Computed values

crystal; symmetry; method; ⟨mh*⟩ [m_e]
hexagonal SrAgP; P6_3/mmc; r²SCAN+rVV10, averaged at 300 K; 0.20
orthorhombic TlF; Pbcm; r²SCAN, averaged at 300 K; 2.61